Calculated properties

| compound | space group | theory | calculated E$_{g}$,dir − E$_{g}$ (G0W0, no excitonic effects) [eV] |
|---|---|---|---|
| delta-AlO(OH) | Pmn2$_{1}$, orthorhombic | G₀W₀@r2SCAN | 0.01 |
| tetragonal ZrP$_{2}$S$_{6}$ | P4$_{2}$/m, tetragonal | G₀W₀@r2SCAN | 0.35 |
| tetragonal Ag$_{2}$InGaSe$_{4}$ | I$\bar{4}$, tetragonal | G₀W₀@r2SCAN | 0.00 |
| monoclinic Cs$_{5}$GeO$_{3}$(NH)(NH$_{2}$) | C2/m, monoclinic | G₀W₀@r2SCAN | 0.02 |
| orthorhombic RbBaNbO$_{4}$ | Pnma, orthorhombic | G₀W₀@r2SCAN | 0.00 |
| monoclinic CsMgCl$_{3}$·6H$_{2}$O | C2/c, monoclinic | G₀W₀@r2SCAN | 0.00 |
| monoclinic C$_{5}$H$_{5}$N$_{3}$S$_{3}$ | C2/c, monoclinic | G₀W₀@r2SCAN | 0.07 |
| triclinic C$_{42}$H$_{22}$O$_{2}$N$_{6}$S$_{8}$ | P$\bar{1}$, triclinic | G₀W₀@r2SCAN | 0.32 |
| monoclinic RbSc(CO$_{3}$)$_{2}$ | C2/c, monoclinic | G₀W₀@r2SCAN | 0.28 |
| trigonal Cs$_{3}$Sb$_{2}$Br$_{6}$Cl$_{3}$ | P$\bar{3}$m1, trigonal | G₀W₀@r2SCAN | 0.00 |
| monoclinic BeB$_{2}$O$_{4}$ | Pc, monoclinic | G₀W₀@r2SCAN | 0.12 |
| triclinic C$_{26}$H$_{26}$O$_{2}$N$_{10}$S$_{14}$ | P$\bar{1}$, triclinic | G₀W₀@r2SCAN | 0.21 |